Calculated properties

Crystal  Space group  Case  Method  Remark  Result
InGaZnO$_4$:Ti (R3m) at a doping concentration of 4.9×10²⁰ cm⁻³ (4% of In replaced)  -  crystal with separate Ga and Zn layers, neutral dopants in a periodic supercell, undoped r2SCAN lattice parameters, without SOC  r²SCAN  the same calculation in HSE06 missed its lab check  optical effective mass along c (undoped host with as many electrons in rigid bands) 0.355 m_e; optical effective mass perpendicular to c (undoped host with as many electrons in rigid bands) 0.354 m_e
beta-trisilicon tetranitride  -  C$_{\mathrm{Si}}$, M$_{tot}$ = 1 μ_B at q = +1, M$_{tot}$ = 0 μ_B at q = 0  HISS  one vibration describes it poorly; from an extrapolated curve; such values missed their lab check  Huang Rhys factor (charge +1, from the geometry of charge 0) 32
In-Zn-O in the amorphous phase (In:Zn at. ratio 1:3)  -  Zn atom (bonded to 4 O; 3.86 Å from the defect) at interstitial H (charge +1; as a hydroxyl; nearest metals Zn at 2.4 Å, Zn at 2.5 Å, Zn at 2.7 Å, In at 2.8 Å and Zn at 3.0 Å)  r²SCAN  not checked against measurements; a learned potential made the glass; without the cell's charged background, about 0.2 eV higher per unit of positive charge; with the core hole its sign may differ  initial-state Zn 1s binding-energy shift (relative to its element's mean in the defect-free film) 0.20 eV; initial-state Zn 1s binding-energy shift (relative to the same atom without the defect) 0.00 eV
Ga-Zn-O in the amorphous phase (Ga:Zn at. ratio 5:1)  -  O atom (of a hydroxyl; neighbours Ga at 2.08 Å (which has 6 O), Zn at 2.08 Å (3 O), Ga at 2.18 Å (5 O); H at 0.997 Å; 1.0 Å from the defect) at interstitial H (charge -1; as a hydroxyl; nearest metals Zn at 2.2 Å, Ga at 2.6 Å, Ga at 2.7 Å, Ga at 2.8 Å and Ga at 2.9 Å)  HSE06 ΔSCF on r²SCAN geometries  a learned potential made the glass; metals trap two of the electrons; includes a lasting rearrangement of the glass; without the cell's charged background, about 0.2 eV higher per unit of positive charge  core-level O 1s binding-energy shift (relative to its element's mean in the defect-free film) 0.30 eV
monoclinic zirconium(IV) oxide  -  Ir$_{\mathrm{Zr}}$, charge +2, spin 3/2, about C1 symmetry, nucleus: Ir with 6 O at 1.87 to 2.01 Å, part of the defect and with the most spin  PBEsol on HSE06 geometries  transition-metal guests' couplings missed their lab check; much of the isotropic part may be the PAW potential's error; the PAW potential made test molecules' isotropic parts too large; the orbital term is left out, and may be large; the isotropic part lacks core polarization  isotropic ¹⁹³Ir hyperfine coupling a -43.6 MHz
SiGe (F-43m) with V on 6.25% of the Si sites (1.5×10²¹ cm⁻³)  -  ordered alloy, periodic array of neutral dopants, at the undoped r2SCAN lattice, site symmetry -43m  r²SCAN  not checked against measurements  mean nearest-neighbor distance of V 2.471 Å; displacement of V from the lattice site 0.00 Å; magnetic moment per dopant 2.45 μB; mean nearest-neighbor distance of the replaced atom in the undoped host 2.402 Å
adsorbate-free Ir(111)  -  C atom (bonded to O and Co, and to Ir of the surface; one of 3 alike) of intact adsorbed Co(CO)3(NO), coverage = 0.98/nm2  r²SCAN ΔSCF on r²SCAN+rVV10 geometries  not checked against measurements; at best metastable, as a reacted form is lower  core-level C 1s binding-energy shift (relative to C bonded to O and Co in gaseous Co(CO)3(NO), after adding the adsorbate-free surface's work function) -2.37 eV; initial-state part of the C 1s shift (relative to C bonded to O and Co in gaseous Co(CO)3(NO), after adding the adsorbate-free surface's work function) 0.64 eV; final-state (screening) part of the C 1s shift (relative to C bonded to O and Co in gaseous Co(CO)3(NO), after adding the adsorbate-free surface's work function) -3.01 eV
unsupported (001) nanosheet comprising 3 cationic layers of orthorhombic Pca21-HfO$_2$  -  polarized along c, with OH⁻ and H⁺ bound to the positive and negative surfaces respectively, each at a coverage of 1 per 26 Å²  PBEsol on r²SCAN+rVV10 geometries  not checked against measurements; the bare film is only metastable  energy change from the bare film (per pair of charges put on the faces, taking up H2O, negative if favorable) -3.436 eV
(Nd, Al) co-substituted perovskite SrTiO$_3$ (6 Nd on Sr sites and 6 Al on Ti sites per 8 formula units)  -  one quasi-random cell, stress-free, space group Amm2  r²SCAN+rVV10  not checked against measurements  effective coordination number of Nd 10.1; largest displacement of Nd from its ideal site 0.14 Å; mean bond length of Al 1.902 Å; shortest bond of Al 1.890 Å; effective coordination number of Al 6; largest displacement of Al from its ideal site 0.02 Å
SiO2 on Si0.75Ge0.25(110) strained to Si  -  Si dangling bond (backed by three Si, a centre of the Pb family) near the interface, 0.9 Å into the Si0.75Ge0.25 from interface 1, total charge 0, reaction: Si• + H2 → Si-H + H  RPBE  one path at one site in one model; the same calculation in HSE06 missed its lab check  reaction energy from separated reactants to separated products 1.31 eV
cubic cadmium(II) telluride  -  Pd$_{\mathrm{Cd}}$  r²SCAN+rVV10 with HSE06 band edges  such peaks were too low in GaN  emission peak if radiative (hole capture at charge -1) 0.72 eV
zinc-blende gallium(III) antimonide  F$\bar{4}$3m  Pb$_{\mathrm{Ga}}$, chemical potentials referenced to the elemental phases  r²SCAN+rVV10 with HSE06 band edges  an unsure finite-size correction; not checked against measurements  formation energy with Fermi level in mid gap 1.25 eV; most stable charge with Fermi level in mid gap 1 e